Calculated properties

When the reaction RuH(PF3)3* → Ru(PF3)3* + H* on Al/Ru-terminated RuAl(110) is calculated with rev-vdW-DF2 (remark: the saddle has no imaginary mode on a rigid slab), the ruthenium-hydrogen distance in the activated complex (bond being broken) is 2.03 angstrom, the net charge on the adsorbate at the saddle point (Bader partitioning) is -1.08 e and the ZPE correction to E_a,fwd is -0.04 eV. We ran RPBE//r²SCAN+rVV10 on the reaction N(g) → N(surface) on initially bare CoSi2(111), ending in a Si-Co-Si trilayer, after adsorbing 8.2 N per nm² (1.10 nm² cell) (remark: not checked against measurements; a rebuilt layer, which a real surface needn't reach) and found that its coverage-averaged reaction energy, 0 → this coverage is -5.55 eV.